First-principles data

Formula & Symmetry & Method & Computed electronic band gap [eV] \\
\hline
Sc2O2Se & I4/mmm & GW (G0W0 from PBE) & 2.57 \\